Calculated properties

Compound & Space group & Case & Theory & Calculated electronic band gap [eV] \\
\hline
uranyl selenate & P2$_{1}$/c, No. 14 & - & HSE & 4.41 \\
HgZn$_{3}$Te$_{4}$ & Pmc2$_{1}$, No. 26 & - & r2SCAN+rVV10 & 1.03 \\
Li$_{3}$BiO$_{3}$ & R-3, No. 148 & - & HSE & 3.73 \\
KAgCuSbS4 & I-4 & - & HSE06+D3 & 1.63 \\
TaNb3Pt4In3Ga & P-42m & - & r2SCAN+rVV10 & 0.69 \\
Li$_{12}$Mg$_{3}$Hf$_{2}$Zr$_{7}$N$_{18}$ & C2/m, No. 12 & start: r²SCAN & GW (G0W0@r2SCAN) & 2.65 \\
RbBa$_{3}$Hf$_{3}$O$_{8}$ClF$_{2}$ & P4/nmm, No. 129 & - & r²SCAN & 3.88 \\
Bi$_{2}$Cd$_{3}$OF$_{10}$ & R-3m, No. 166 & - & DD-r2SCANH with spin-orbit coupling & 5.55 \\